With HSE06, we obtain for an Au_Sn center in tetragonal rutile tin(IV) oxide (charge -1, spin 1, about D2h symmetry, nucleus: Sn with 6 O at 2.02 to 2.08 Å, 3.73 Å from the atom with the most spin, mean of 4 alike) (remark: the ground state is unsure; the isotropic part lacks core polarization) an isotropic ¹¹⁹Sn hyperfine coupling constant A_iso of -46.7 MHz and an axial component b of the tin-119 hyperfine tensor (A∥ = A_iso + 2b) of -3.32 MHz.